r²SCAN predicts that Sc<sub>8</sub>C<sub>3</sub>N in R-3m, #166 has an imaginary dielectric function ε<sub>2</sub> (interband only) at 0.5 eV of 31, an imaginary dielectric function ε<sub>2</sub> (interband only) at 0.75 eV of 14, an imaginary dielectric function ε<sub>2</sub> (interband only) at 1 eV of 12, an imaginary dielectric function ε<sub>2</sub> (interband only) at 1.25 eV of 15, an imaginary dielectric function ε<sub>2</sub> (interband only) at 1.5 eV of 18 and an imaginary dielectric function ε<sub>2</sub> (interband only) at 2 eV of 9.7.
r²SCAN gives PdNiLaAs<sub>2</sub> in P4/nmm, #129 an imaginary dielectric function ε<sub>2</sub> (interband only) at 3 eV of 13 and an imaginary dielectric function ε<sub>2</sub> (interband only) at 5 eV of 7.5.
r²SCAN predicts that Mg3RhCu in Cmcm has an imaginary dielectric function ε<sub>2</sub> (interband only) at 0.5 eV of 100, an imaginary dielectric function ε<sub>2</sub> (interband only) at 0.75 eV of 46, an imaginary dielectric function ε<sub>2</sub> (interband only) at 1 eV of 22, an imaginary dielectric function ε<sub>2</sub> (interband only) at 1.25 eV of 13, an imaginary dielectric function ε<sub>2</sub> (interband only) at 1.5 eV of 11 and an imaginary dielectric function ε<sub>2</sub> (interband only) at 2 eV of 11.
r²SCAN gives ErNiSi2 in Cmcm an imaginary dielectric function ε<sub>2</sub> (interband only) at 0.5 eV of 45, an imaginary dielectric function ε<sub>2</sub> (interband only) at 0.75 eV of 24, an imaginary dielectric function ε<sub>2</sub> (interband only) at 1 eV of 17, an imaginary dielectric function ε<sub>2</sub> (interband only) at 1.25 eV of 15, an imaginary dielectric function ε<sub>2</sub> (interband only) at 1.5 eV of 16 and an imaginary dielectric function ε<sub>2</sub> (interband only) at 2 eV of 17.
r²SCAN gives In<sub>2</sub>MgGe in P4/mmm, #123 an imaginary dielectric function ε<sub>2</sub> (interband only) at 0.5 eV of 69, an imaginary dielectric function ε<sub>2</sub> (interband only) at 0.75 eV of 70, an imaginary dielectric function ε<sub>2</sub> (interband only) at 1 eV of 65, an imaginary dielectric function ε<sub>2</sub> (interband only) at 1.25 eV of 38, an imaginary dielectric function ε<sub>2</sub> (interband only) at 1.5 eV of 26 and an imaginary dielectric function ε<sub>2</sub> (interband only) at 2 eV of 21.
r²SCAN predicts that PrAsS in Pnma has an imaginary dielectric function ε<sub>2</sub> (interband only) at 0.5 eV of 13, an imaginary dielectric function ε<sub>2</sub> (interband only) at 0.75 eV of 12, an imaginary dielectric function ε<sub>2</sub> (interband only) at 1 eV of 13, an imaginary dielectric function ε<sub>2</sub> (interband only) at 1.25 eV of 12, an imaginary dielectric function ε<sub>2</sub> (interband only) at 1.5 eV of 11 and an imaginary dielectric function ε<sub>2</sub> (interband only) at 2 eV of 11.
r²SCAN gives AgMg<sub>2</sub>Ca<sub>8</sub> in C2/m, #12 an imaginary dielectric function ε<sub>2</sub> (interband only) at 0.5 eV of 77, an imaginary dielectric function ε<sub>2</sub> (interband only) at 0.75 eV of 34, an imaginary dielectric function ε<sub>2</sub> (interband only) at 1 eV of 20, an imaginary dielectric function ε<sub>2</sub> (interband only) at 1.25 eV of 13, an imaginary dielectric function ε<sub>2</sub> (interband only) at 1.5 eV of 7.7 and an imaginary dielectric function ε<sub>2</sub> (interband only) at 2 eV of 4.8.
r²SCAN predicts that NiRh4ZnAl2 in P4/mmm has an imaginary dielectric function ε<sub>2</sub> (interband only) at 0.5 eV of 24, an imaginary dielectric function ε<sub>2</sub> (interband only) at 0.75 eV of 26, an imaginary dielectric function ε<sub>2</sub> (interband only) at 1 eV of 38, an imaginary dielectric function ε<sub>2</sub> (interband only) at 1.25 eV of 34, an imaginary dielectric function ε<sub>2</sub> (interband only) at 1.5 eV of 30 and an imaginary dielectric function ε<sub>2</sub> (interband only) at 2 eV of 25.
r²SCAN gives Ga<sub>8</sub>Rh<sub>3</sub>La<sub>3</sub> in C2/m, #12 an imaginary dielectric function ε<sub>2</sub> (interband only) at 0.5 eV of 56, an imaginary dielectric function ε<sub>2</sub> (interband only) at 0.75 eV of 41, an imaginary dielectric function ε<sub>2</sub> (interband only) at 1 eV of 37, an imaginary dielectric function ε<sub>2</sub> (interband only) at 1.25 eV of 33, an imaginary dielectric function ε<sub>2</sub> (interband only) at 1.5 eV of 31 and an imaginary dielectric function ε<sub>2</sub> (interband only) at 2 eV of 22.
r²SCAN gives Ga<sub>2</sub>FeTa<sub>3</sub>Zr<sub>3</sub> in P-62m, #189 an imaginary dielectric function ε<sub>2</sub> (interband only) at 0.5 eV of 49, an imaginary dielectric function ε<sub>2</sub> (interband only) at 0.75 eV of 40, an imaginary dielectric function ε<sub>2</sub> (interband only) at 1 eV of 36, an imaginary dielectric function ε<sub>2</sub> (interband only) at 1.25 eV of 23, an imaginary dielectric function ε<sub>2</sub> (interband only) at 1.5 eV of 25 and an imaginary dielectric function ε<sub>2</sub> (interband only) at 2 eV of 17.
r²SCAN gives InZn<sub>2</sub>AuSr in Imm2, #44 an imaginary dielectric function ε<sub>2</sub> (interband only) at 0.5 eV of 58, an imaginary dielectric function ε<sub>2</sub> (interband only) at 0.75 eV of 25, an imaginary dielectric function ε<sub>2</sub> (interband only) at 1 eV of 28, an imaginary dielectric function ε<sub>2</sub> (interband only) at 1.25 eV of 27, an imaginary dielectric function ε<sub>2</sub> (interband only) at 1.5 eV of 23 and an imaginary dielectric function ε<sub>2</sub> (interband only) at 2 eV of 14.
r²SCAN predicts that Al<sub>7</sub>PdBa<sub>2</sub> in P-4m2, #115 has an imaginary dielectric function ε<sub>2</sub> (interband only) at 3 eV of 15 and an imaginary dielectric function ε<sub>2</sub> (interband only) at 5 eV of 5.0.
r²SCAN predicts that Zn<sub>7</sub>Co in Fm-3m, #225 has an imaginary dielectric function ε<sub>2</sub> (interband only) at 3 eV of 24 and an imaginary dielectric function ε<sub>2</sub> (interband only) at 5 eV of 4.9.
r²SCAN gives ZnHf<sub>5</sub>Sb<sub>3</sub> in P6<sub>3</sub>/mcm, #193 an imaginary dielectric function ε<sub>2</sub> (interband only) at 3 eV of 12 and an imaginary dielectric function ε<sub>2</sub> (interband only) at 5 eV of 12.
r²SCAN predicts that BaSrCa2Cu in P4/mmm has an imaginary dielectric function ε<sub>2</sub> (interband only) at 3 eV of 4.0 and an imaginary dielectric function ε<sub>2</sub> (interband only) at 5 eV of 2.3.
r²SCAN gives Ti3MoC4 in I4/mmm an imaginary dielectric function ε<sub>2</sub> (interband only) at 0.5 eV of 43, an imaginary dielectric function ε<sub>2</sub> (interband only) at 0.75 eV of 27, an imaginary dielectric function ε<sub>2</sub> (interband only) at 1 eV of 28, an imaginary dielectric function ε<sub>2</sub> (interband only) at 1.25 eV of 13, an imaginary dielectric function ε<sub>2</sub> (interband only) at 1.5 eV of 11 and an imaginary dielectric function ε<sub>2</sub> (interband only) at 2 eV of 12.
r²SCAN predicts that PtPdSb in Pnma, #62 has an imaginary dielectric function ε<sub>2</sub> (interband only) at 3 eV of 12 and an imaginary dielectric function ε<sub>2</sub> (interband only) at 5 eV of 7.8.
r²SCAN predicts that W<sub>7</sub>Ta in R-3m, #166 has an imaginary dielectric function ε<sub>2</sub> (interband only) at 0.5 eV of 35, an imaginary dielectric function ε<sub>2</sub> (interband only) at 0.75 eV of 24, an imaginary dielectric function ε<sub>2</sub> (interband only) at 1 eV of 24, an imaginary dielectric function ε<sub>2</sub> (interband only) at 1.25 eV of 30, an imaginary dielectric function ε<sub>2</sub> (interband only) at 1.5 eV of 30 and an imaginary dielectric function ε<sub>2</sub> (interband only) at 2 eV of 24.
r²SCAN gives Zn<sub>2</sub>AgPd in P2/m, #10 an imaginary dielectric function ε<sub>2</sub> (interband only) at 3 eV of 6.4 and an imaginary dielectric function ε<sub>2</sub> (interband only) at 5 eV of 5.1.
r²SCAN gives Ga<sub>2</sub>AuMg<sub>2</sub> in C2/m, #12 an imaginary dielectric function ε<sub>2</sub> (interband only) at 0.5 eV of 97, an imaginary dielectric function ε<sub>2</sub> (interband only) at 0.75 eV of 53, an imaginary dielectric function ε<sub>2</sub> (interband only) at 1 eV of 34, an imaginary dielectric function ε<sub>2</sub> (interband only) at 1.25 eV of 28, an imaginary dielectric function ε<sub>2</sub> (interband only) at 1.5 eV of 22 and an imaginary dielectric function ε<sub>2</sub> (interband only) at 2 eV of 29.
r²SCAN gives barium iridate (BaIrO<sub>3</sub>) in P6<sub>3</sub>mc, #186 an imaginary dielectric function ε<sub>2</sub> (interband only) at 3 eV of 0.58 and an imaginary dielectric function ε<sub>2</sub> (interband only) at 5 eV of 1.3.
r²SCAN predicts that Ag<sub>3</sub>GeSe<sub>2</sub>S<sub>2</sub> in C2, #5 has an imaginary dielectric function ε<sub>2</sub> (interband only) at 3 eV of 2.0 and an imaginary dielectric function ε<sub>2</sub> (interband only) at 5 eV of 6.5.
r2SCAN+rVV10 predicts that In<sub>4</sub>MgAgSe<sub>8</sub> in R3m, #160 has an imaginary dielectric function ε<sub>2</sub> (interband only) at 3 eV of 3.4 and an imaginary dielectric function ε<sub>2</sub> (interband only) at 5 eV of 8.3.
r²SCAN gives LaPdIn in P-62m an imaginary dielectric function ε<sub>2</sub> (interband only) at 0.5 eV of 52, an imaginary dielectric function ε<sub>2</sub> (interband only) at 0.75 eV of 31, an imaginary dielectric function ε<sub>2</sub> (interband only) at 1 eV of 25, an imaginary dielectric function ε<sub>2</sub> (interband only) at 1.25 eV of 28, an imaginary dielectric function ε<sub>2</sub> (interband only) at 1.5 eV of 24 and an imaginary dielectric function ε<sub>2</sub> (interband only) at 2 eV of 20.
r²SCAN gives Y3Sc2S7 in Cm an imaginary dielectric function ε<sub>2</sub> (interband only) at 0.5 eV of 0.62, an imaginary dielectric function ε<sub>2</sub> (interband only) at 0.75 eV of 2.5, an imaginary dielectric function ε<sub>2</sub> (interband only) at 1 eV of 4.6, an imaginary dielectric function ε<sub>2</sub> (interband only) at 1.25 eV of 4.4, an imaginary dielectric function ε<sub>2</sub> (interband only) at 1.5 eV of 2.8 and an imaginary dielectric function ε<sub>2</sub> (interband only) at 2 eV of 0.74.
r²SCAN gives Mg5TiPt6 in Immm an imaginary dielectric function ε<sub>2</sub> (interband only) at 0.5 eV of 44, an imaginary dielectric function ε<sub>2</sub> (interband only) at 0.75 eV of 48, an imaginary dielectric function ε<sub>2</sub> (interband only) at 1 eV of 44, an imaginary dielectric function ε<sub>2</sub> (interband only) at 1.25 eV of 39, an imaginary dielectric function ε<sub>2</sub> (interband only) at 1.5 eV of 33 and an imaginary dielectric function ε<sub>2</sub> (interband only) at 2 eV of 22.
r²SCAN predicts that YPb2 in Cmcm has an imaginary dielectric function ε<sub>2</sub> (interband only) at 3 eV of 13 and an imaginary dielectric function ε<sub>2</sub> (interband only) at 5 eV of 6.4.
r²SCAN gives Mg4Zn3In in P4/mmm an imaginary dielectric function ε<sub>2</sub> (interband only) at 3 eV of 7.9 and an imaginary dielectric function ε<sub>2</sub> (interband only) at 5 eV of 1.2.
r²SCAN predicts that AuCuZr in P-6m2, #187 has an imaginary dielectric function ε<sub>2</sub> (interband only) at 3 eV of 12 and an imaginary dielectric function ε<sub>2</sub> (interband only) at 5 eV of 5.9.
r²SCAN predicts that Ir<sub>5</sub>Hf<sub>4</sub>Ca in P4/mmm, #123 has an imaginary dielectric function ε<sub>2</sub> (interband only) at 0.5 eV of 78, an imaginary dielectric function ε<sub>2</sub> (interband only) at 0.75 eV of 65, an imaginary dielectric function ε<sub>2</sub> (interband only) at 1 eV of 36, an imaginary dielectric function ε<sub>2</sub> (interband only) at 1.25 eV of 21, an imaginary dielectric function ε<sub>2</sub> (interband only) at 1.5 eV of 14 and an imaginary dielectric function ε<sub>2</sub> (interband only) at 2 eV of 10.
r²SCAN gives NiPtCuSn in Pmmm an imaginary dielectric function ε<sub>2</sub> (interband only) at 3 eV of 12 and an imaginary dielectric function ε<sub>2</sub> (interband only) at 5 eV of 8.0.
r²SCAN predicts that InPtNi<sub>4</sub> in F-43m, #216 has an imaginary dielectric function ε<sub>2</sub> (interband only) at 3 eV of 10 and an imaginary dielectric function ε<sub>2</sub> (interband only) at 5 eV of 5.4.